First-principles data

Formula & Symmetry & Case & observed & Method & Remark & Result \\
\hline
monoclinic Ag$_{8}$SbAs$_{2}$ & C2/m, monoclinic & - & - & HSE06 hybrid DFT & - & density of states within about 0.4 eV of the Fermi level 0.187 states/eV per atom \\
trigonal In$_{2}$Ga$_{6}$As$_{5}$Sb$_{3}$ & P3m1, trigonal & arsenic-site sulfur (site 3 of 5), 1/15 substitution & - & r2SCAN+D3(BJ) & doubtful: the moment doesn't fit the electron count, so bands are partly filled on this k-mesh & calculated gap between filled and empty levels 0.000 eV \\
tetragonal MgHfAl$_{2}$ & P4/mmm, tetragonal & neutral magnesium-on-hafnium antisite, calculated in a cell of 32 atoms & - & mBEEF & - & density of states within about 0.4 eV of the Fermi level 0.331 states/eV per atom \\
tetragonal Mn$_{2}$Pd$_{3}$ & I4/mmm, tetragonal & - & Mn0.80Pd1.20 (alloy, CuAuI type, P4/mmm): ordered moment 4.2 μB (for Mn, 298 K, neutron diffraction) & r2SCAN+rVV10 & not the ground state & density of states within about 0.4 eV of the Fermi level 0.370 states/eV per atom; spin polarisation near the Fermi level -30.65 %; largest spin moment on one atom 4.215 μB \\
hafnon (HfSiO$_{4}$) & - & hafnium-site vanadium, V doping level: 12.5% & - & r2SCAN+D3(BJ)-ATM & - & net spin moment of the cell 1 μB; largest spin moment on one atom 0.962 μB \\
Mg2GeO4 & Pbam & - & - & DFT-LDA & - & hole mass (harmonic mean over directions) 1.721 m_e \\
Y3Ir & Pnma & (100) surface, 10.7 Å film & - & DFT (PBEsol) & - & density of states within about 0.2 eV of the Fermi level 1.375 states/eV per atom \\
tetragonal Ta$_{3}$V$_{4}$Sn & P4/mmm, tetragonal & neutral tantalum vacancy (site 3 of 3), 32-atom cell, chemical potentials of the pure elements & - & r2SCAN+D3(BJ)+SOC & - & formation energy 3.27 eV \\
monoclinic NaO$_{4}$I & C2/c, monoclinic & (001) surface, 8.8 Å slab & - & r2SCAN meta-GGA & - & electron affinity 5.77 eV \\
monoclinic MgHg$_{3}$Zn$_{2}$S$_{6}$ & Cm, monoclinic & neutral sulfur vacancy (next to 3 Hg and 1 Mg), 36-atom cell, chemical potentials of the pure elements & - & N12 & doubtful: it includes the strain energy of another functional's geometry & formation energy 1.64 eV \\
monoclinic CsRbIn$_{2}$As$_{2}$O & Cm, monoclinic & - & - & vdW-DF3-opt2 & - & mean electron effective mass 0.14 m_e \\
Ba2CN2I2 & C2/m & - & - & r2SCAN meta-GGA & doubtful & mean electron effective mass 0.89 m_e \\
L12 PdCu$_{3}$ & Pm$\bar{3}$m, cubic & copper-site tantalum, 1/24 substitution & - & DFT (PBEsol) & - & substitution energy -0.41 eV \\
monoclinic Mg$_{2}$Sc$_{3}$Ag$_{3}$ & C2/m, monoclinic & neutral silver vacancy (14-fold site), 32-atom cell, chemical potentials of the pure elements & - & DFT (PBEsol) & doubtful: it relaxed to a cell whose proportions differ from the given one's by over 8% & formation energy 1.49 eV \\
cubic IrSn$_{2}$ & Fm$\bar{3}$m, cubic & tin-site antimony, 1/16 substitution & - & r2SCAN+D3(BJ)+SOC & - & density of states within about 0.4 eV of the Fermi level 0.371 states/eV per atom \\
tetragonal K$_{2}$TiBrCl$_{5}$ & I4mm, tetragonal & - & - & SOGGA & - & formation energy -1.77 eV/atom \\
Hf2S3Se & P21/m & sheet, 1 layer & - & rVV10 & - & calculated band gap 0.94 eV \\
trigonal HfZrSbAs & P$\bar{3}$m1, trigonal & arsenic-site zinc (next to 6 Zr), 1/8 substitution & - & DFT (PBEsol) & - & density of states within about 0.4 eV of the Fermi level 0.410 states/eV per atom \\
monoclinic RuCu$_{5}$ & C2/m, monoclinic & (100) surface, 7.7 Å slab & - & HSE06 hybrid DFT & - & work function 4.59 eV \\
Tl2TeCl2Br4 & C2/m & - & - & mTASK & - & hole mass (harmonic mean over directions) 2.269 m_e \\
tetragonal Sc$_{4}$AsTe$_{3}$ & I4/mmm, tetragonal & - & - & PET-MAD-S 1.6 (machine-learned potential) & - & volume 24.4 Å³/atom \\
Ba5Pt2In & Fmmm & Zn substituting for In, 1 in 4 & - & HSE06 hybrid DFT & - & density of states within about 0.4 eV of the Fermi level 0.632 states/eV per atom \\
trigonal Mo$_{2}$CoNi$_{2}$Si$_{4}$ & P$\bar{3}$m1, trigonal & (10$\bar{1}$0) surface, 6.5 Å slab & - & HSEsol & - & calculated band gap 0.00 eV \\
monoclinic WMoS$_{2}$Te$_{2}$ & P2/m, monoclinic & freestanding sheet, layer number N = 1 & - & GW (G0W0@r2SCAN) & - & calculated band gap 2.08 eV \\
trigonal Hf$_{3}$S$_{4}$Se$_{2}$ & P31m, trigonal & freestanding sheet, number of layers: 4 & - & rVV10 & - & electron affinity 5.21 eV \\
CaTiIr2Ge & I-4m2 & (100) surface, 4.0 Å film & - & r2SCAN+D3(BJ)+SOC & - & surface energy 1.79 J/m2 \\
trigonal Sr$_{3}$Ta$_{2}$TiO$_{9}$ & P$\bar{3}$m1, trigonal & neutral oxygen vacancy (next to 1 Ta and 1 Ti), calculated in a cell of 30 atoms & - & vdW-DF-cx & - & density of states within about 0.4 eV of the Fermi level 0.300 states/eV per atom \\
Nb$_{2}$SC MAX phase & - & (11$\bar{2}$0) surface, 6.5 Å slab & - & r2SCAN meta-GGA & - & mean distance to the nearest neighbour 2.235 Å; distance between the film's outermost nuclei 5.566 Å; shortest distance between two atoms 2.107 Å \\
tetragonal Fr$_{2}$AgAuCl$_{6}$ & I4/mmm, tetragonal & (100) surface, 14.5 Å slab & - & PET-MAD-S 1.6 (machine-learned potential) & - & surface energy 0.26 J/m2 \\
triclinic Y$_{6}$P$_{3}$TeSe$_{2}$ & P$\bar{1}$, triclinic & phosphorus-site chlorine (site 2 of 2), 1/9 substitution & - & r2SCAN meta-GGA & - & substitution energy 0.99 eV \\
monoclinic Ge$_{2}$SbTe$_{4}$ & C2/m, monoclinic & (110) surface, 3.9 Å slab & - & HSEsol & - & calculated band gap 0.00 eV \\
orthorhombic Cd$_{3}$Zn$_{2}$Se$_{2}$Te$_{3}$ & Imm2, orthorhombic & (100) surface, 8.7 Å slab & - & PBEsol+D3(BJ) & - & ionization energy 5.27 eV \\